First-principles data

According to hybrid DFT (HSE06), an O vacancy with added F near the interface of amorphous HfO2 on amorphous In3GaZn2O8 (0.5 Å into the amorphous In3GaZn2O8 from interface 1) (remark: one site in one model; a lower structure may be missing; not checked against measurements) has an energy to release F to an interstitial site 5.4 Å into amorphous In₃GaZn₂O₈, Fermi level at the VBM of amorphous In₃GaZn₂O₈ of 0.47 eV and an E_b (positive if bound) vs. interstitial F 5.4 Å into amorphous In₃GaZn₂O₈, E_F at mid-gap of amorphous In₃GaZn₂O₈ of 2.74 eV.